Task: estimate the r²SCAN+rVV10 result for Ag15GaS16Se8Sn7Tc [P1, No. 1].
Answer: largest local moment 3.04 Bohr magnetons, magnetic polarization J 0.00 T and min(E$_{non}$-FM) − E$_{FM}$ -4 meV per magnetic atom

Task: estimate the r2SCAN result for the (112) surface of Li3FeN2 [Ibam].
Answer: surface energy per unit area 1.22 J/m²

Q: What does r2SCAN give for Ti$_7$CuC$_6$N$_2$ [Fm$\bar{3}$m, #225]?
A: The E$_{form}$ is -0.85 eV per atom.

Task: estimate the r²SCAN+rVV10 result for Ca$_3$Mg$_2$RuO$_3$ [P4/nmm, #129] (remark: the magnetic order is undecided).
Answer: largest local moment 0.22 Bohr magnetons, magnetic polarization J 0.02 T, modulus of the electron spin polarization P(E$_F$) 20 % and min(E$_{non}$-FM) − E$_{FM}$ 0.0 meV per magnetic atom

Task: estimate the HSE06 result for MgHgS$_2$ [I$\bar{4}$2d, #122].
Answer: computed smallest direct band-gap energy E$_g$,dir 2.26 eV and computed band gap including spin-orbit coupling 2.25 eV

Task: estimate the r²SCAN+U+rVV10 result for Bi$_2$W$_3$O$_{12}$ [P6$_3$, #173].
Answer: magnetization M 0.00 μB per atom

Task: estimate the r2SCAN result for Rb$_3$YIrO$_6$ [R$\bar{3}$c, #167].
Answer: density 5.36 g/cm^3, signed distance to the hull of all other phases (positive above) 17 meV/atom and crystal binding energy relative to isolated atoms 4.67 eV per atom

Task: estimate the r2SCAN result for Ta$_4$NbC$_5$ [R$\bar{3}$m, #166].
Answer: density 13.10 g/cm^3, signed distance to the hull of all other phases (positive above) 36 meV/atom, crystal binding energy relative to isolated atoms 8.28 eV per atom and D(E$_F$) 0.34 per eV per atom

Task: estimate the r²SCANh result for Be15In2Ge15N32 [P1].
Answer: density 5.20 g/cm^3 and signed distance to the hull of all other phases (positive above) 47 meV/atom

Task: estimate the LDA result for Mg$_3$BeAl$_4$Si$_4$C$_9$ [Cmcm, #63].
Answer: magnetization M 0.00 μB per atom

Q: What does PBEsol give for YSiO [Cmcm]?
A: The E$_{form}$ is -2.08 eV per atom.

Q: What does r2SCAN give for a (103)-oriented surface of LaNiIrGa$_2$ [P4/nmm, #129]?
A: The molecular CH$_4$ adsorption energy (DFT, r2SCAN) is -0.21 eV.

Q: What does a learned potential, quasi-harmonic to first order, on a structure that the potential relaxed and DFT didn't give for Cd9Te7Se2 [P-4m2]?
A: The linear thermal expansion coefficient α$_c$ at 300 K calculated with a machine learning interatomic potential is 6.8 ppm/°C.

Q: What does r2SCAN give for a (001)-oriented surface of NiRh$_3$Pt$_2$ [P4/mmm, #123]?
A: The surface energy per unit area is 2.39 J/m².

Q: What does r2SCAN give for BaLa3SbTe3 [P4/mmm]?
A: The incompressibility is 48 GPa.

Task: estimate the HSE06 result for monazite-type LaAsO4 [P21/c].
Answer: magnetization M 0.00 μB per atom

Task: estimate the r2SCAN result for a (0001)-oriented surface of Ni$_4$Cu$_7$Ga [P6$_3$, #173] (remark: on the NiCuGa side of (0001), with the saddle 0.18 eV below the gas).
Answer: E$_a$(H$_2$(g) dissociative adsorption, r2SCAN) 0 eV

Measurements on Mg3V2O8 (Cmce) find an optical gap of 3.85 eV (fundamental absorption boundary, optical absorption).
Q: What does GW (G₀W₀@r²SCAN) give for magnesium orthovanadate [Cmce, #64]?
A: The computed electronic band gap is 5.88 eV.

Task: estimate the r²SCAN+rVV10 result for CuInZrSe$_2$S [P$\bar{3}$m1, #164].
Answer: computed electronic band gap 0.00 eV

Q: What does r2SCAN give for Cu at infinite dilution in TiWB$_2$ [Cmcm, #63]?
A: The solution enthalpy ΔH$_{sol}$ of copper is 1.54 eV, the E$_{sol}$(Cu) at the solubility limit is 1.54 eV, the lattice volume change per dissolved copper atom is -2.1 Å3 and the enthalpy of solution at saturation relative to that from the pure element is 0.00 eV.

Q: What does r²SCAN+rVV10 give for Na$_2$ThIn$_2$Pb$_3$ [Imm2, #44]?
A: The V/N is 27.3 Å³/atom.

Task: estimate the PBEsol result for Cs$_2$Ni$_2$Cu$_4$P$_5$ [I4/mmm, #139].
Answer: density 5.35 g/cm^3, signed distance to the hull of all other phases (positive above) 44 meV/atom and D(E$_F$) 0.46 per eV per atom

Task: estimate the r²SCAN+rVV10 result for a (10$\bar{1}$)-oriented surface of Na$_7$Mg$_8$CdOF$_{23}$ [Pm, #6].
Answer: surface energy per unit area 0.81 J/m²

Experimentally, Mn3(PO4)2 (phase not stated) has a formation enthalpy of -3116.7 kJ/mol (298 K).
Task: estimate the r²SCAN+U result for manganese(II) orthophosphate [P2$_1$/c, #14].
Answer: E$_{form}$ -2.43 eV per atom

Q: What does HSE06 give for LiAg2CeF6 [Fm-3m] (remark: the magnetic order is undecided)?
A: The largest local moment is 0.90 Bohr magnetons, the magnetic polarization J is 0.08 T and the min(E$_{non}$-FM) − E$_{FM}$ is 0.0 meV per magnetic atom.

Task: estimate the r2SCAN result for the (010) surface of AlSbO4 [P2/c].
Answer: surface energy per unit area 1.60 J/m²

Q: What does r²SCAN+rVV10 give for Zr$_2$N [I4$_1$/amd, #141]?
A: The computed electronic band gap is 0.00 eV.

Task: estimate the r²SCANh result for Ba$_3$Si$_2$Te$_2$ [P2/c, #13].
Answer: magnetization M 0.00 μB per atom

Q: What does r²SCAN+rVV10 give for the (101) surface of Sr2BeSb2 [Pmmn]?
A: The surface energy per unit area is 0.61 J/m².

Task: estimate the r2SCAN result for Ba$_2$SrO$_3$ [Immm, #71].
Answer: magnetization M 0.00 μB per atom

Task: estimate the HSE06 result for BiInS [C2/m, #12].
Answer: computed smallest direct band-gap energy E$_g$,dir 0.79 eV and computed band gap including spin-orbit coupling 0.20 eV

Task: estimate the r²SCAN+rVV10 result for (As4SeS2)(As4S3) [P1].
Answer: E$_{form}$ -0.11 eV per atom